Simulation summary

Q: What does MS0 give for a neutral Pd vacancy in BaPd2Al [R-3m] (52-atom cell)?
A: The average DOS within approximately ±0.4 eV of the Fermi level is 0.459 states/eV per atom.

Q: What does TM give for an iridium substitutional on rhodium (Ir_Rh) (next to 1 P) in Ni2Rh2AsP [#99] (substituted fraction x = 1/8)?
A: The substitution energy is 0.84 eV.

Task: estimate the AM05+SOC result for La2PoTe [#123].
Answer: computed bandgap energy 0.00 eV

Q: What does PBEsol+D3 give for neutral cadmium on the zinc site (Cd_Zn) (next to 4 S) in Zn2Cd4S5Te [#156] (36-atom supercell, referenced to the pure elements) (remark: doubtful: it includes the strain energy of another functional's geometry)?
A: The defect formation energy is -0.17 eV.

Q: What does MACE-MPA-0 (machine-learned potential) give for Ni9Pt2Mn [#164]?
A: The C44 is 80.44 GPa, the ν_VRH is 0.302, the polycrystalline longitudinal elastic wave velocity vl is 5.413 km/s, the polycrystalline transverse sound velocity is 2.882 km/s and the elastic Debye temperature θD is 418.9 K.

Task: estimate the GGA-PBEsol result for an aluminum substitutional on zinc (Al_Zn) in ZnAgBa4 [#123] (substituted fraction x = 1/4).
Answer: substitution energy 0.08 eV

Q: What does HSE give for a neutral antimony-site vacancy (V_Sb) (8-fold site) in Mg4RbSb3 [#166] (32-atom supercell, referenced to the pure elements) (remark: doubtful: it includes the strain energy of another functional's geometry)?
A: The defect formation energy is 3.23 eV.

Task: estimate the HSE result for Bi2AgSbTe4 [#139].
Answer: average volume per atom 31.0 Å^3/atom

Q: What does r2SCAN+rVV10 give for CoPtSe4 [P2/m]?
A: The average interlayer spacing is 5.011 Å.

Q: What does GGA-PBEsol give for AgCaAsO4 [#82] (remark: without LO-TO splitting)?
A: The maximum zone-center phonon frequency (no LO-TO splitting) is 787 cm^-1.

Q: What does r²SCAN give for Sc4Ni3PtSe14 [R-3m]?
A: The excess enthalpy over a mechanical mixture of Fd-3m Sc2Ni2Se7 and Fd-3m Sc2Pt2Se7 is 3.935 meV per atom.

Task: estimate the r²SCAN result for a neutral silver-site vacancy (V_Ag) (site 2 of 2) in AlMnAg2S4 [#82] (supercell of 32 atoms).
Answer: spin polarization near the Fermi level 91.40 %, net μ_spin per cell 15 Bohr magnetons and largest on-site spin moment 3.939 Bohr magnetons